vdW-DF2 predicts that Zn substituting for In in Hf6In2S (Fm-3m) (1 in 8) has a computed gap between filled and empty levels of 0.000 eV.